## Al2TaNbN4O2 (space group P1), neutral N vacancy (site 1 of 4), 30-atom cell, from the pure elements
PBEsol results
formation energy: 4.30 eV

## demicheleite-(Cl) (BiSCl), neutral Va_{Cl} center, 24-atom host supercell, chemical potentials taken from the elemental phases
LDA results
formation energy: 2.75 eV